Simulation summary

| Crystal | Symmetry | Theory | net magnetization [μB/atom] |
|---|---|---|---|
| rhombohedral NH4GeBr3 | R3m, rhombohedral | r2SCAN+D4 | 0.00 |
| tetragonal CaPoI | P4/nmm, tetragonal | r2SCAN+rVV10 | 0.00 |